compound  functional  remark  Ea relative to separately adsorbed reactants [eV]
surface reaction BH3(ads) + F(ads) → BH2(ads) + HF(ads) on Ru(0001)  r²SCAN+rVV10//rev-vdW-DF2  the same calculation in rev-vdW-DF2 missed its lab check  1.21
the reaction MoF6* + AlH2* → MoF5* + AlH2F* on Mo(110)  optB88-vdW//rev-vdW-DF2  the same calculation in rev-vdW-DF2 missed its lab check; an adsorbed state has a lower form, perhaps behind a barrier; a lower path, on which other bonds change too, may exist; only an estimate, as no saddle converged  0.19